AlInS3 (C2/m) by r2SCAN+D3(BJ) -> harmonic mean of the directional hole effective masses 2.138 m_e
Al6As5P (Cm), neutral Al vacancy (site 3 of 4), 36-site supercell, all Δμ = 0 relative to the elemental phases by rSCAN (remark: doubtful: it includes the strain energy of another functional's geometry) -> E_f 4.97 eV
Bi3Ca5O12 (P-62m), neutral Ca vacancy (9-fold site), 40-site supercell, all Δμ = 0 relative to the elemental phases by GGA-PBEsol -> E_f 6.14 eV
Rh2ZnGe (P4/mmm) by GGA-PBEsol -> elastic Debye temperature θ_D 326.1 K
La3Ir4P4 (Immm), neutral La vacancy (14-fold site), 33-atom cell by r²SCAN -> density of electronic states g(E) within roughly 0.4 eV on either side of the Fermi level 0.398 states/eV per atom
A15 W3Si (Pm-3n) by MS2 -> density of electronic states g(E) within roughly 0.4 eV on either side of the Fermi level 0.421 states/eV per atom
fluorite-type H2Np, (111)-oriented surface, 14.8-Å-thick slab by GGA-PBEsol (remark: not the ground state) -> computed energy band gap 0.00 eV
FeCr2Se4 (C2/m), (010) surface, 3.6 Å film by HSE -> valence band maximum below the vacuum level 5.65 eV
Cs2ScCl5 (P4/mmm), Zr substituting for Sc, 1 in 4 by GGA-PBEsol -> net spin magnetic moment per cell 0.999 Bohr magnetons, max. atomic spin moment m_s 0.501 Bohr magnetons
La3GaO (C2/m), (110) surface, 12.4 Å film by r²SCAN -> density of electronic states g(E) within roughly 0.2 eV on either side of the Fermi level 0.823 states/eV per atom
LaSb (P4/mmm), (110)-oriented surface, 8.8-Å-thick slab by r2SCAN+rVV10 (remark: doubtful) -> density of electronic states g(E) within roughly 0.2 eV on either side of the Fermi level 0.426 states/eV per atom
CrMo2N4Ru (P3m1), (11-20)-oriented surface, 7.0-Å-thick slab by HSE -> density of electronic states g(E) within roughly 0.2 eV on either side of the Fermi level 0.324 states/eV per atom
Sb2SnTi6 (P-62m), (10-10)-oriented surface, 18.6-Å-thick slab by HISS (remark: doubtful: it includes the strain energy of another functional's geometry) -> surface energy σ 1.75 J m⁻²
Au8TaZr (Cmmm) by PET-OMAD-S (machine-learned potential) -> elastic Debye temperature θ_D 167.1 K
Cu5Sb (C2/m) by SevenNet-0 (machine-learned potential) -> average volume per atom 13.6 A^3/atom
MoSe3SnTe (Pm), sheet, 2 layers thick by r2SCAN+rVV10 -> cleavage energy 0.35 J m⁻²